Calculated properties

Calculations on B₆N₅Sb (No. 38) with PBE+D3 yield a density of states N(E) averaged over approximately EF ± 0.4 eV of 0.131 states/eV per atom.
With DFT (LDA), we obtain for RhCo₁₁ (No. 25) (at 20 GPa) a density of states N(E) averaged over approximately EF ± 0.4 eV of 1.291 states/eV per atom, a spin polarisation in the vicinity of the Fermi level of 2.42 % and a maximum site-projected spin moment of 1.536 Bohr magnetons.
With DFT-PBEsol, we obtain for NiZnSn₂ (No. 164) (-1.5% biaxial strain in the (11-20) plane) an ε⊥ (normal to the (112̄0) plane) of 1.427 %.
Calculations on Al2Cu (I4/mmm) (at 9 GPa) with DFT-PBEsol yield a lowest ω_opt(Γ) (< 0 if imaginary) of 189.6 1/cm.